Calculated properties

With PET-OMat-S (machine-learned potential), we obtain for AlAu5P (P4/mmm) a lowest zone-center optical phonon frequency (negative if imaginary) of 18.09 cm⁻¹.
With PET-OMat-S (machine-learned potential), we obtain for Pt3Rh (Pm-3m) (+2.4% biaxial strain in the (001) plane) a lowest zone-center optical phonon frequency (negative if imaginary) of 100.7 cm⁻¹.
Calculations on F4La2Se2Sr (I4/mmm) with SevenNet-0+D3(BJ) (machine-learned potential) yield a lowest zone-center optical phonon frequency (negative if imaginary) of 48.77 cm⁻¹.
With PBEsol, we obtain for CuO3Y (R-3c) a lowest zone-center optical phonon frequency (negative if imaginary) of 29.54 cm⁻¹.
With vdW-DF-C09, we obtain for AgIn3Sb2Te2 (P-4m2) a lowest zone-center optical phonon frequency (negative if imaginary) of 28.54 cm⁻¹.
Calculations on WNb10 (C2/m) with PET-OMat-S (machine-learned potential) yield a lowest zone-center optical phonon frequency (negative if imaginary) of 37.00 cm⁻¹.
Calculations on TiV15 (Pm-3m) with PET-OMat-S (machine-learned potential) yield a lowest zone-center optical phonon frequency (negative if imaginary) of 120.9 cm⁻¹.
With PET-OMat-S (machine-learned potential), we obtain for CoPd6Si7 (P4/mmm) a lowest zone-center optical phonon frequency (negative if imaginary) of 21.75 cm⁻¹.
With PBEsol, we obtain for C15 Pt2Pu a lowest zone-center optical phonon frequency (negative if imaginary) of 53.39 cm⁻¹.
With PET-OMAD-S+D3(BJ) (machine-learned potential), we obtain for S4SeTi (P2/m) (remark: doubtful: it relaxed to a cell whose proportions differ from the given one's by over 8%) a lowest zone-center optical phonon frequency (negative if imaginary) of 69.58 cm⁻¹.
Calculations on CaNiSb2 (P4/nmm) with SevenNet-0 (machine-learned potential) yield a lowest zone-center optical phonon frequency (negative if imaginary) of -58.08 cm⁻¹.
Calculations on BaO3Zn2 (Immm) with SevenNet-l3i5 (machine-learned potential) yield a lowest zone-center optical phonon frequency (negative if imaginary) of 84.55 cm⁻¹.
With PET-OMat-S (machine-learned potential), we obtain for Fe2ReSi (Fm-3m) a lowest zone-center optical phonon frequency (negative if imaginary) of 155.6 cm⁻¹.
Calculations on Cu2GeS2Te2Zn (C2) with SevenNet-l3i5 (machine-learned potential) yield a lowest zone-center optical phonon frequency (negative if imaginary) of 57.27 cm⁻¹.
With PBEsol, we obtain for CaNPt (P42/mmc) a lowest zone-center optical phonon frequency (negative if imaginary) of 63.08 cm⁻¹.
With SevenNet-0+D3(BJ) (machine-learned potential), we obtain for AlNaO4Si (I-4) a lowest zone-center optical phonon frequency (negative if imaginary) of 138.4 cm⁻¹.
Calculations on CaIn5O8 (F-43m) with MACE-MPA-0 (machine-learned potential) yield a lowest zone-center optical phonon frequency (negative if imaginary) of 85.79 cm⁻¹.
With MACE-MPA-0 (machine-learned potential), we obtain for PtRh3V2 (Cmmm) a lowest zone-center optical phonon frequency (negative if imaginary) of 93.99 cm⁻¹.
Calculations on Pb2MgSnSe2S2 (Pm) with PET-MAD-S 1.6 (machine-learned potential) yield a lowest zone-center optical phonon frequency (negative if imaginary) of 25.09 cm⁻¹.
Calculations on AlCa6O2Sn (Fm-3m) with PET-OMat-S (machine-learned potential) yield a lowest zone-center optical phonon frequency (negative if imaginary) of 64.74 cm⁻¹.
With SevenNet-l3i5 (machine-learned potential), we obtain for Co4Ge4Hf3 (Immm) a lowest zone-center optical phonon frequency (negative if imaginary) of 49.98 cm⁻¹.
Calculations on Hg8SeTe7 (Pmm2) with PBEsol yield a lowest zone-center optical phonon frequency (negative if imaginary) of 16.42 cm⁻¹.
Calculations on Al4NiRh (Cmmm) with PET-OMat-S (machine-learned potential) yield a lowest zone-center optical phonon frequency (negative if imaginary) of -65.46 cm⁻¹.
With r²SCAN+D3(BJ), we obtain for bromoform (CHBr3) (P63) (at 3 GPa) a lowest zone-center optical phonon frequency (negative if imaginary) of 55.14 cm⁻¹.